Crystal  System  Method  Remark  Result
W_2 on clean monoclinic HfO2(-111)  lowest form found, unreacted with the surface  HSE06+D3(BJ)//r2SCAN+rVV10  the same calculation in r2SCAN+rVV10 missed its lab check; rests on an intact structure that is metastable against reacting with the surface  binding energy per atom relative to isolated adatoms (positive = bound) 1.55 eV; energy cost of splitting off one atom as an isolated adatom 3.10 eV; average energy per atom needed to remove all atoms of the cluster from the surface to vacuum as free atoms 3.75 eV
Al_2/WC(0001)-W (clean surface, W-terminated)  lowest form found, unreacted with the surface  GGA-PBEsol  the same calculation in r2SCAN+rVV10 missed its lab check  binding energy per atom relative to isolated adatoms (positive = bound) 0.47 eV; energy cost of splitting off one atom as an isolated adatom 0.95 eV; formation energy per atom relative to the bulk metal -0.10 eV; average energy per atom needed to remove all atoms of the cluster from the surface to vacuum as free atoms 3.91 eV
a 4-atom Sb cluster on α-cristobalite SiO2(101) with 4.9 single silanols per nm²  lowest form found, unreacted with the surface  GGA-PBEsol  the same calculation in r2SCAN+rVV10 missed its lab check  binding energy per atom relative to isolated adatoms (positive = bound) 2.63 eV; energy cost of splitting off one atom as an isolated adatom 4.32 eV; average energy per atom needed to remove all atoms of the cluster from the surface to vacuum as free atoms 2.67 eV; energy required to break up into separate 2- and 2-atom clusters on the surface 3.37 eV
adsorbed Pd 4-mer on O-modified Ru(0001) (2×2 adlayer, θ = 1/4, hcp threefold sites)  lowest form found, unreacted with the surface  r2SCAN+rVV10  this method missed its lab check; a larger cell may hold a lower, longer shape; rests on an intact structure that is metastable against reacting with the surface; the slab's magnetism may be an artefact  binding energy per atom relative to isolated adatoms (positive = bound) 0.18 eV; energy cost of splitting off one atom as an isolated adatom 0.25 eV; average energy per atom needed to remove all atoms of the cluster from the surface to vacuum as free atoms 3.88 eV; energy required to break up into separate 2- and 2-atom clusters on the surface 0.58 eV
a 2-atom Bi cluster on monolayer h-BN  lowest form found, unreacted with the surface  rev-vdW-DF2  the same calculation in r2SCAN+rVV10 missed its lab check  binding energy per atom relative to isolated adatoms (positive = bound) 1.45 eV; energy cost of splitting off one atom as an isolated adatom 2.91 eV; average energy per atom needed to remove all atoms of the cluster from the surface to vacuum as free atoms 1.64 eV
a 4-atom Ti cluster on Ti(0001)  lowest form found, unreacted with the surface  GGA-PBEsol  the same calculation in r2SCAN+rVV10 missed its lab check; the program warned about an electronic state; the slab's magnetism may be an artefact  binding energy per atom relative to isolated adatoms (positive = bound) 0.37 eV; energy cost of splitting off one atom as an isolated adatom 0.27 eV; formation energy per atom relative to the bulk metal 0.37 eV; average energy per atom needed to remove all atoms of the cluster from the surface to vacuum as free atoms 5.46 eV; energy required to break up into separate 2- and 2-atom clusters on the surface 0.93 eV
a 2-atom Ta cluster on W(110)  lowest form found, unreacted with the surface  RPBE  the same calculation in r2SCAN+rVV10 missed its lab check  binding energy per atom relative to isolated adatoms (positive = bound) 0.18 eV; energy cost of splitting off one atom as an isolated adatom 0.36 eV; formation energy per atom relative to the bulk metal 0.60 eV; average energy per atom needed to remove all atoms of the cluster from the surface to vacuum as free atoms 6.87 eV
6-atom indium nucleus on the clean α-Al2O3(0001) surface  lowest form found, unreacted with the surface  r2SCAN+rVV10  this method missed its lab check  binding energy per atom relative to isolated adatoms (positive = bound) 0.50 eV; energy cost of splitting off one atom as an isolated adatom 0.60 eV; average energy per atom needed to remove all atoms of the cluster from the surface to vacuum as free atoms 2.28 eV; energy required to break up into separate 4- and 2-atom clusters on the surface 0.68 eV; energy required to break up into separate 3- and 3-atom clusters on the surface 1.34 eV
W ad-cluster of 5 atoms on Pt(111)  lowest form found, unreacted with the surface  GGA-PBEsol  the same calculation in r2SCAN+rVV10 missed its lab check; rests on an intact structure that is metastable against reacting with the surface  binding energy per atom relative to isolated adatoms (positive = bound) 0.54 eV; energy cost of splitting off one atom as an isolated adatom 0.63 eV; formation energy per atom relative to the bulk metal 1.54 eV; average energy per atom needed to remove all atoms of the cluster from the surface to vacuum as free atoms 7.60 eV; energy required to break up into separate 3- and 2-atom clusters on the surface 1.59 eV
Mo_6 on clean β-Si3N4(0001)  lowest form found, unreacted with the surface  GGA-PBEsol  the same calculation in r2SCAN+rVV10 missed its lab check; an atom lies within the surface; the program warned about an electronic state; a cluster reacted with the surface in this method; the surface is metastable, as it has a lower form; the flat form isn't level  binding energy per atom relative to isolated adatoms (positive = bound) -0.06 eV; energy cost of splitting off one atom as an isolated adatom -0.17 eV; formation energy per atom relative to the bulk metal 1.16 eV; average energy per atom needed to remove all atoms of the cluster from the surface to vacuum as free atoms 5.96 eV; energy required to break up into separate 4- and 2-atom clusters on the surface -2.09 eV; energy required to break up into separate 3- and 3-atom clusters on the surface -1.54 eV
a 2-atom Mo cluster on θ-TaN(0001), with a full layer of NH in the places of the next N  lowest form found, unreacted with the surface  r2SCAN+rVV10  this method missed its lab check; rests on an intact structure that is metastable against reacting with the surface; the program warned about an electronic state; the slab's magnetism may be an artefact; an idealized termination  binding energy per atom relative to isolated adatoms (positive = bound) 0.09 eV; energy cost of splitting off one atom as an isolated adatom 0.18 eV; formation energy per atom relative to the bulk metal 3.13 eV; average energy per atom needed to remove all atoms of the cluster from the surface to vacuum as free atoms 2.85 eV
adsorbed manganese cluster of 5 atoms on single-layer MoS2  lowest form found, unreacted with the surface  rev-vdW-DF2  the same calculation in r2SCAN+rVV10 missed its lab check  binding energy per atom relative to isolated adatoms (positive = bound) 1.10 eV; average energy per atom needed to remove all atoms of the cluster from the surface to vacuum as free atoms 2.08 eV